Simulation summary

IrLi2MgO4 (P2/m, No. 10), neutral Mg vacancy, supercell of 32 atoms by rMS-RPBEl => density of states within about 0.4 eV of the Fermi level 0.289 states/eV per atom, spin polarisation near the Fermi level -45.30 %, net spin moment of the cell 5.798 μB, largest spin moment on one atom 0.813 μB
CdNiPd10 (C2/m, No. 12) by r²SCAN+rVV10 (remark: doubtful: it includes the strain energy of another functional's geometry) => energy of mixing from Pd5Ni and Pd5Cd in the C2/m structure 2.740 meV/atom